At the SOGGA11 level, GeMoSi$_3$W [Cm, #8] shows an enthalpy of formation of -0.22 eV per atom. At the HSE06 level, Mg$_5$S$_4$Te [I-4m2, #119] shows an electron effective mass of 0.28 m0. According to EAM (force field), MoW$_4$ [Fmmm, #69] (+1.6% strain applied along the [010] axis) has a cell volume per atom of 16.0 Å³/atom. According to PET-OMAD-S (machine-learned potential), Ag$_2$Si [P4/nmm, #129] has a cell volume per atom of 16.8 Å³/atom. At the HSE06 level, cesium rubidium potassium hydride (CsRb2KH4) [P4/mmm] (-4.5% (001) biaxial strain) shows a lattice strain perpendicular to the (001) planes of 1.766 %. According to r2SCAN, Al$_2$Co$_2$Si [P-3m1, #164] has an enthalpy of formation of -0.47 eV per atom. At the PBEsol level, BePbS2 [C2/m] (remark: doubtful: the gap is so narrow that the bands may be inverted) shows an electron effective mass of 0.32 m0. According to PBEsol, S$_2$SnTe$_2$Ti [C2, #5] has a cell volume per atom of 32.7 Å³/atom.